Simulation summary

We ran PET-OMAD-S (machine-learned potential) on MgBeSe2 in P-4m2 (remark: doubtful: the cell and its end members may not have kept one structure) and found that its mixing enthalpy with respect to F-43m MgSe and F-43m BeSe is 64.67 meV/atom.

When SnSi4C5 in I-4m2 is calculated with GGA-PBEsol, the softest optical mode frequency at q = 0 (negative if unstable) is 139.0 cm⁻¹.